- CsCuTe4 [P212121]: r2SCAN+rVV10 net magnetization 0.0 μ_B/atom
- TiBe12 [I4/mmm]: r²SCAN computed band-gap energy 0.0 eV
- RhIr2S5 [P-1]: r2SCAN+rVV10 enthalpy of formation -0.4 eV per atom
- Mg3MoN4 [P21/m]: r²SCAN net magnetization 0.0 μ_B/atom